DFT results

[PBE] Si3CGe2 in P3m1, neutral C vacancy, 24-atom cell, from the pure elements (remark: doubtful: it includes the strain energy of another functional's geometry): E_form = -1.37 eV
[revPBE] WNbSi4, (001) film, about 12 Å thick, with As for the outermost Si: density of states N(E) averaged over approximately E_F ± 0.2 eV = 0.452 states/eV per atom
[PBE] ordered Sn₀.₅Ge₀.₅O₂ in I4₁md: volume per atom = 11.1 Å³/atom
[PBEsol] Ti-Cu compound TiCu in P4/mmm, (110) slab, 5.6 Å film (remark: doubtful: it includes the strain energy of another functional's geometry): γ_surf = 1.93 J/m^2
[WC] Ta4NbWCN5 in Pm: density of states N(E) averaged over approximately E_F ± 0.4 eV = 0.148 states/eV per atom
[HSE06] Sn3GeSi2N8 in Pm, C substituting for N (site 2 of 8), 6.25% C (remark: doubtful): computed max. energy gap near E_F = 1.874 eV
[LDA] cesium silver bismuth bromide (Cs₂AgBiBr₆) in Fm3̄m, Na_Ag center, 1 in 4: computed HOMO-LUMO gap = 1.085 eV
[RPBE] Hf2CrN3 in P-3m1, (10-10) surface, 11.0 Å film: computed band-gap energy = 0.00 eV
[SevenNet-l3i5 (machine-learned potential)] Al3InN4 in P-43m: G_VRH = 93.78 GPa, polycrystalline Young's modulus (Hill) = 237.6 GPa, ΔE_mix vs. F4̄3m InN and F4̄3m AlN = 54.43 meV atom⁻¹, ν_VRH = 0.267, hardness (Vickers, empirical estimate) = 14.16 GPa, isotropic aggregate V_P = 8.145 km s⁻¹
[WC] 2H-GaSb(101̄0), 14.9 Å film: conduction band minimum below the vacuum level = 4.05 eV [experiment: GaSb (cubic, F-43m): electron affinity = 4.06 eV (300 K)]
[WC] ordered Mg₀.₅Cd₀.₂₅Zn₀.₂₅O in P3m1, neutral V_Zn center, 32-atom cell, from the pure elements (remark: doubtful: it includes the strain energy of another functional's geometry): E_form = 6.04 eV
[PBE+D3(BJ)] Sb₂SSeI₂ in Pmn2₁, neutral S_Sb center (3-fold site), 24-atom cell: computed max. energy gap near E_F = 0.460 eV, computed HOMO-LUMO gap = 0.089 eV